Computed values

Compound	Space group	System	Method	Remark	Result
VSi2	P6222, #180	freestanding 2.32 nm thick membrane with (0001) surface orientation, made, 11 atomic layers	PBEsol on rescaled r²SCAN geometries	-	maximum magnetic moment per atomic site 1.03 μB; lowest site magnetic moment (largest moment taken as positive) -0.01 μB; sum of local magnetic moments per 33-atom cell 2.40 μB
Ru	P63/mmc, #194	freestanding 0.68 nm thick membrane with (11-20) surface orientation, made, 5 atomic layers, with 5 F atoms/nm² adsorbed in an ordered layer on the top face	RPBE on rescaled r²SCAN geometries	functionals differ widely on its moments	maximum magnetic moment per atomic site 0.53 μB; lowest site magnetic moment (largest moment taken as positive) -0.38 μB; sum of local magnetic moments per 11-atom cell 0.37 μB
NbAs	I41md, #109	freestanding 0.68 nm thick membrane with (112) surface orientation, made, 6 atomic layers, unlike faces with the top one Nb-terminated, with 3.2 Cl atoms/nm² adsorbed in an ordered layer on the top face	r2SCAN	magnetic here, unlike the bulk, perhaps spuriously; functionals differ widely on its moments	maximum magnetic moment per atomic site 0.78 μB; lowest site magnetic moment (largest moment taken as positive) -0.03 μB; sum of local magnetic moments per 13-atom cell 2.41 μB
TiSi2	Cmcm	free-standing 0.78 nm diameter [100] nanowire, 12 atoms per repeat, as Ti4Si8	r2SCAN	magnetic here, unlike the bulk, perhaps spuriously	maximum magnetic moment per atomic site 0.89 μB; lowest site magnetic moment (largest moment taken as positive) -0.34 μB; sum of local magnetic moments per 12-atom cell 0.18 μB